Calculations on a monoclinic AuAg₃(010) slab in C2/m (7.2 Å film) with DFT-HSE06 yield a workfunction of 4.27 eV.

Calculations on monoclinic La₂NiPtO₆ in C2/m with PBEsol+DMFT (remark: not the ground state) yield a largest screened d-shell local moment in the paramagnetic phase of 1.807 Bohr magnetons and a max. d-shell μ_inst of 1.867 Bohr magnetons.

With DFT-r2SCAN, we obtain for a neutral In-on-P antisite (In_P) (site 2 of 2) in trigonal ordered InP₀.₅Sb₀.₅ in P3̄m1 (36-atom cell) a mean outward relaxation of the nearest neighbours around the defect of 0.259 angstrom and a maximum host-atom displacement of 0.259 angstrom.

With PET-OMat-S (machine-learned potential), we obtain for the (11-20) surface of Zr2N2S in P-3m1 (3.6 Å film) a specific surface energy of 1.34 J/m2.

With DFT-HSE06, we obtain for an orthorhombic MnFeB₃(001) slab in Cmcm (5.9 Å film) a calculated band-gap energy of 0.00 eV.

Calculations on tetragonal Nb₂Ru₃Al in P4/mmm with r2SCAN+SOC yield a cell volume per atom of 15.0 Å3/atom.

Calculations on a monoclinic Co₂Ni₈Zn(100) slab in C2/m (6.1 Å film) with DFT-r2SCAN yield a specific surface energy of 2.78 J/m2.

Calculations on Sb2InSe4Cl in P-1 with DFT-PBEsol yield a cell length a of 3.970 angstrom, a c of 8.487 angstrom, a mass density of 5.775 g cm⁻³, a mean distance to the closest neighbouring atom of 2.757 angstrom and a mean Se–neighbor distance (3 nearest neighbors) of 2.740 angstrom.